Computed values

ZnInGaO4 (R3m), P on Zn's site, ordered model, charge +3, no free-carrier scattering, averaged over directions
functional: PBEsol (partly with r2SCAN force constants) + T-matrix and Boltzmann transport
remark: the same calculation in r2SCAN missed its lab check on dopants that give free carriers; the defect's scattering is probably a little low; the real, disordered material conducts heat much less well
defect concentration for a 10% reduction in lattice thermal conductivity at 300 K: 1.8e+19 cm^-3
defect concentration for a 50% reduction in lattice thermal conductivity at 300 K: 3.5e+20 cm^-3